First-principles data

compound & space group & system & functional & remark & result \\
\hline
Ge(100)(2×1) with two I atoms per dimer (one on each Ge) & - & etch step (*Ge)2(*GeI)GeI + HI(g) → (*Ge)(*GeI)GeI2 + *GeH (HI breaking the Ge-Ge back bond), supercell cross-section 1.28 nm² & transition-state theory on HSE06-D3(BJ)//r2SCAN+rVV10 & r2SCAN+rVV10 missed its lab check on barriers; a higher saddle may lie on the way; a lower path may exist & log10 of the forward rate per vacant site (s⁻¹) from the gas at a reactant partial pressure of 1 Torr and 25 °C -32.4; log10 of the forward rate per vacant site (s⁻¹) from the gas at a reactant partial pressure of 1 Torr and 250 °C -17.3; log10 of the forward rate per vacant site (s⁻¹) from the gas at a reactant partial pressure of 1 Torr and 600 °C -9.0; log base 10 of the per-second reaction rate constant of the adsorbed species at 25 °C -28.0; log base 10 of the per-second reaction rate constant of the adsorbed species at 250 °C -11.0; log base 10 of the per-second reaction rate constant of the adsorbed species at 600 °C -1.9 \\
amorphous indium zinc oxide with an atomic In:Zn ratio of 5:1 & - & O atom (neighbours In at 2.06 Å (which has 6 O), In at 2.07 Å (6 O), In at 2.20 Å (6 O)), quenched sample no. 3, free of defects, convolved with a 1 eV broadening function, energies calibrated on the observed peak of ZnO & r2SCAN with half a core hole & such values missed their lab check; a learned potential made the glass & oxygen K-edge XAS onset (0.25 Mb cross-section threshold) 531.26 eV; center of gravity of the O K-edge absorption from 528 to 548 eV 538.34 eV; location of the 1st of 2 maxima in the O K-edge absorption cross-section 533.2 eV; O K-edge absorption peak energy (2nd of 2 peaks) 536.6 eV \\
Ti2N & P4_2/mnm & Cr at an interstitial site & PBEsol on r2SCAN geometries & not checked against measurements & solution energy of Cr relative to bulk Cr 4.42 eV \\
amorphous indium gallium oxide with an atomic In:Ga ratio of 1:5 & - & In atom (with a share of the trapped electrons; neighbours O at 2.13, 2.20, 2.29 and 2.32 Å; nearest metal Ga at 2.86 Å; 1.69 Å from the defect) at an O vacancy (charge 0; the missing O was bonded to 1 In and 2 Ga; nearest metals Ga at 1.4 Å, In at 1.7 Å, Ga at 2.6 Å, Ga at 3.5 Å and Ga at 3.5 Å) & HSE06 on r2SCAN geometries & such values missed their lab check, which had only other elements; a learned potential made the glass; includes a lasting rearrangement of the glass & C_Q(¹¹⁵In) 396 MHz; EFG asymmetry parameter η 0.19 \\
initially clean Mo(110) with 4.8 F atoms added per nm² & - & recoil ejection of MoF from the surface, MoF with its shared ligands kicked outward normal to the surface, its Mo bonded to 10 surface Mo and 1 surface F atoms, its F atoms making 2 bonds to surface Mo, Mo 1.37 Å under the uppermost atom, 0.84 nm², 0 K, one run at 9.81 eV recoil & r2SCAN molecular dynamics & - & change in MoF height from 0 to 145.31 fs 3.53 angstrom; change in MoF height from 0 to 187.81 fs 4.01 angstrom; change in MoF height from 0 to 253.19 fs 4.52 angstrom \\
bare Ru(0001) & - & C atom (bonded to 3 H and C; one of 4 alike) of intact adsorbed Hf(OEt)4, coverage 0.63 per nm² & RPBE ΔSCF on r2SCAN+rVV10 geometries & not checked against measurements & core-level C 1s binding-energy shift (relative to C bonded to 3 H and C in gaseous Hf(OEt)4, after adding the adsorbate-free surface's work function) -1.06 eV \\
BP & F-43m & (111) face, 18.3 Å slab, cut between atomic planes 1.96 Å apart, with B outermost on one side and P on the other, reconstructed in a cell of 3.21 × 5.55 Å, on the side cut with B outermost, for the B atom 0.17 Å below the outermost atom & r2SCAN & may depend on the slab's thickness & Bader charge 0.51 e; minimum B-P distance 1.881 angstrom \\
amorphous Ga-Zn oxide (Ga:Zn = 1:1) & - & Ga atom (neighbours O at 1.84, 1.84 and 1.87 Å; nearest metal Ga at 3.02 Å; 2.84 Å from the defect) with the most spin in its sphere at an O vacancy holding one H (charge 0; as H on metal; the missing O was bonded to 2 Ga and 2 Zn; nearest metals Zn at 1.8 Å, Ga at 2.1 Å, Zn at 2.6 Å, Ga at 2.8 Å and Zn at 3.1 Å) & HSE06 on r2SCAN geometries & not checked against measurements; a learned potential made the glass; it may ionize in a larger cell; this method's Ga and In couplings were 30 to 70% too small in two measured radicals; the isotropic part lacks core polarization; this form is never the stable one in HSE06 & ⁶⁹Ga isotropic hyperfine coupling constant 2666 MHz; ⁶⁹Ga principal hyperfine coupling (smallest in magnitude) 2605 MHz; intermediate-magnitude principal value of the ⁶⁹Ga hyperfine tensor 2606 MHz; ⁶⁹Ga hyperfine principal value (largest in magnitude) 2786 MHz \\
single Zr adatom at a densely packed step edge of Ni(100) & - & - & transition-state theory on RPBE & the same calculation in r2SCAN+rVV10 missed its lab check on barriers; the adatom is metastable, as it's lower once it enters or rearranges the surface & on-terrace surface-diffusion hopping rate per path at 25 °C 210 s⁻¹; on-terrace surface-diffusion hopping rate per path at 100 °C 22000 s⁻¹; on-terrace surface-diffusion hopping rate per path at 250 °C 4.2e+06 s⁻¹; on-terrace surface-diffusion hopping rate per path at 400 °C 7.9e+07 s⁻¹ \\
HfSiO4 & I41/amd & Ti on Hf's site next to a vacancy of O, charge +1, spin 1/2, about Cs symmetry, nucleus: O with 1 Si at 1.62 Å, 1 Hf at 2.09 Å and 1 Ti at 2.16 Å, 2.16 Å from the atom with the most spin, mean of 2 alike & PBEsol on HSE06 geometries & the sign means little, as η is near 1 & CQ(¹⁷O) -2.38 MHz \\
reaction MoI4* + Si* → MoI3* + SiI* on Si-terminated Mo3Si(110) precovered with 17.7 Si per nm² & - & cell cross-section 1.35 nm^2 & harmonic transition-state theory on r2SCAN+rVV10//rev-vdW-DF2 & the same calculation in rev-vdW-DF2 missed its lab check on clean surfaces' barriers; the surface itself rearranges; the search may have missed a lower arrangement of the layer; the path may rise further; only an estimate, as no saddle converged & log10 k_fwd (s⁻¹ per site, unit coverages) at 200 °C 5.3; log10 k_fwd (s⁻¹ per site, unit coverages) at 300 °C 6.6; log10 k_fwd (s⁻¹ per site, unit coverages) at 400 °C 7.5; log10(k_rev/s⁻¹) at 300 °C, per site at unit coverages -7.4 \\
anatase TiO2 & I41/amd & N on O's site next to N on O's site, charge +1, spin 1/2, about Cs symmetry, nucleus: O with 3 Ti at 1.93 to 1.95 Å, 3.08 Å from the atom with the most spin, mean of 2 alike & HSE06 & this charge is never the stable one & ¹⁷O isotropic hyperfine coupling constant -1.70 MHz; ¹⁷O anisotropic hfi parameter (A∥ − a)/2 -1.00 MHz; CQ(¹⁷O) -1.11 MHz; EFG asymmetry parameter η 0.57; atomic spin population (Voronoi partitioning) 0.007 electrons; Np↑ − Np↓ in the atom's PAW sphere 0.004 electrons \\
C & Fd-3m & complex of a substitutional S atom and a substitutional S atom, charge -1, Cs symmetry, atom: the defect's S, with 6 C and 1 S as neighbours & PBEsol at r2SCAN's lattice & - & highest single-atom vibrational wavenumber with all other atoms frozen 767 cm-1 \\
Al & Fm-3m & I randomly substituted for Al, 5.8 defects per 100 lattice sites & PBEsol & the lattice partly rebuilt itself on relaxing; a cell changed shape, which a film might not allow & typical I–I NN distance 3.61 angstrom; typical separation of I from its nearest Al neighbour 2.84 angstrom; typical Al–Al NN distance 2.75 angstrom \\
GaAs (F-43m) with Hf on 3.12% of the Ga sites (6.9×10²⁰ cm⁻³) & - & periodic array of neutral dopants, at the undoped r2SCAN lattice, no spin-orbit coupling & LAK on r2SCAN geometries & not checked against measurements & Hf-projected weight of the conduction-band edge 0.1 %; CBM spin splitting (minority − majority) 0.006 eV \\
Si2N2O & - & recoiling N atom, sinoite structure, axes c < b < a, bonded to 3 Si, 200-atom cell at 0 K, kicked along [-0.36 -1 0.1], 69° from pointing at a bonded neighbour, on a line that passes 0.2 Å from the O atom 4.1 Å ahead, one trajectory after a recoil of 17.2 eV & r2SCAN molecular dynamics & - & PKA displacement at t = 294.16 fs 4.06 angstrom \\
gas-phase conversion of RhCl3 to Rh(CH3CH2O)Cl2 via protonolysis by CH3CH2OH with release of HCl & - & - & collision-limit rate theory on ωB97M-V//ωB97X-D3(BJ) & this method missed its lab check on rates; no saddle was found, and the real rate may be far lower; a ground state's spin is unsure & log10 of an upper limit on the rate constant (cm³ molecule⁻¹ s⁻¹) at 100 °C in the high-pressure limit -12.1; log10 of an upper limit on the rate constant (cm³ molecule⁻¹ s⁻¹) at 200 °C in the high-pressure limit -11.7; log10 of an upper limit on the rate constant (cm³ molecule⁻¹ s⁻¹) at 300 °C in the high-pressure limit -11.5; log10 of an upper limit on the rate constant (cm³ molecule⁻¹ s⁻¹) at 400 °C in the high-pressure limit -11.3 \\
gas-phase oxidative addition Rh(MeCp) + CH3CH2I → Rh(C2H5)(MeCp)I & - & - & ωB97M-V//ωB97X-D3(BJ) & this method missed its lab check on activation energies; backside and radical paths weren't searched & activation enthalpy ΔH‡ at 298 K for the triplet pathway from isolated reactants -45.7 kJ/mol \\
polar orthorhombic (Pca21) HfO2 with Sc on 3.12% of the cation sites and H on 1.56% of the anion sites & - & zero external stress, single Hf31ScO63H SQS cell, concerted ferroelectric switching by O migration across the cation layers via Pbcm & LDA & not checked against measurements & ferroelectric switching barrier 161.4 meV per formula unit; energy of the switched state referenced to the as-built state, dopants staying on the same sites -0.1 meV per formula unit; half the switched polarization along c 66.8 μC/cm² \\
interstitial O in amorphous Ga-Zn oxide (Ga:Zn = 1:2) & - & at a site where it rests at charge 0 as a peroxide ion, with O bonded to Ga at 1.86 Å, Zn at 2.09 Å, and O bonded to Zn at 1.91 Å, Zn at 2.12 Å, Fermi level at the conduction band minimum, against ½O2 & HISS & a learned potential made the glass; not checked against measurements, and a related check on crystals missed; one site in one model & E_f (q = 0) 1.19 eV; E_f (q = -2) -2.21 eV \\
a free-standing (100) film of 6 cation layers cut from polar orthorhombic (Pca21) ZrO2 & - & polar axis c, 1×2 cell, bare, doped with 1 N for O and 1 F for O per 51 Å² cell, dopants in the second cation layer & r2SCAN+rVV10 & not checked against measurements; the doped film is only metastable & average bond-vector distortion on doping, cation layer 1 counted from the dopant side 0.09 angstrom; average bond-vector distortion on doping, cation layer 2 counted from the dopant side 0.11 angstrom; average bond-vector distortion on doping, cation layer 3 counted from the dopant side 0.07 angstrom; average bond-vector distortion on doping, cation layer 4 counted from the dopant side 0.03 angstrom; average bond-vector distortion on doping, cation layer 5 counted from the dopant side 0.02 angstrom; average bond-vector distortion on doping, cation layer 6 counted from the dopant side 0.01 angstrom \\
substitutional P_Co at the coincidence boundary between B20 CoSi (001) and TaN (0001) in the WC structure with Ta termination & - & on the most strongly compressed Co site, 1.54 nm²/solute, 8:21 matched surface cells, rotated 0°, TaN strained by -0.5%/-1.5% & r2SCAN & not checked against measurements; an idealized interface, with no sites tried inside the TaN; r2SCAN probably overstates its magnetism; a lower, rearranged form isn't counted; the host has moments that may be an artifact; the interface was relaxed in a higher electronic state & ΔE_seg from a substitutional site in bulk CoSi (negative = attractive) -0.70 eV \\
Ti substituted for Si in the [1-10]-tilt Σ9 (221) symmetric grain boundary of fluorite CoSi2 & - & solute on the roomiest Si site, 1.27 nm² of boundary per solute atom & r2SCAN & not checked against measurements & ΔE_seg from a substitutional site in bulk CoSi2 (negative = attractive) -0.49 eV \\
4H-SiC & - & Ta dopant on a C site, polytype 4H, site C(k), defect charge +3, Ta off-site after relaxation, similar to interstitial + adjacent vacancy & HSE06 & from a small supercell, whose images affect the defect strongly & shortest Ta–C distance among the neighbors of Ta and of its initial site 2.10 angstrom; longitudinal spring constant between tantalum and its nearest carbon atom among the neighbors of its relaxed and initial positions 13.5 eV/Å²; d(Ta–C) for the 2nd–3rd closest C neighboring Ta or its starting site 2.12 angstrom; Ta–C stretching force constant for the 2nd to 3rd nearest C atoms among the neighbors of Ta and of its initial site 12.1 eV/Å²; length of each of the 2 shortest Ta–Si contacts, counting neighbors of Ta and of its unrelaxed position 2.33 angstrom; spring constant for stretching between tantalum and each of the 2 closest silicon atoms adjacent to it or to its initial position 19.1 eV/Å² \\